Calculated properties

Compound, Symmetry, Theory, Result
YNiSb, F-43m, r²SCAN, incompressibility 98 GPa
Tl₂SeS₄, C2/m, r2SCAN+rVV10 shifted to the HSE06 gap, refractive index at 589 nm nearly parallel to a* 3.26; refractive index along the b axis at 589 nm 4.81; index of refraction at 589 nm for light polarized 7° from the c-axis 5.30
Sr₆SbP₃, P2₁/m, r2SCAN+rVV10, valence-band separation Ev1 − Ev2 0.02 eV
PuCa₂Na₃O₆, C2/m, r2SCAN+U, ΔEf -2.73 eV/atom
AgCa₈N₄, I4/m, r²SCAN, ΔEf -0.77 eV/atom
PbTcP₂O₈, C2/m, r²SCAN, P–O nearest-neighbor distance 1.51 Å; Tc–O nearest-neighbor distance 1.96 Å; Pb–O nearest-neighbor distance 2.61 Å
CaYNi4In2, Pmm2, r²SCAN, incompressibility 86 GPa
Li2Eu5O8, C2/m, r²SCAN, net spin moment 2.07 μ_B/atom
Sr₃Ba₃Sb₄As₂, P6̄2m, r2SCAN+rVV10, average electron effective mass 0.15 m0
AgIrBa₄, C2/c, r²SCAN, ΔEf -0.18 eV/atom
Fe₂KRbCl₈, C2/m, HSE, largest magnitude of the magnetisation integrated over one Fe-centred atomic sphere 3.94 μB; largest magnitude of the magnetisation integrated over one Cl-centred atomic sphere 0.14 μB
Zn₃Rh₄V, Pmmm, r²SCAN, log-log slope of magnetic moment versus volume 3.30; bulk modulus −V(∂P/∂V) 202 GPa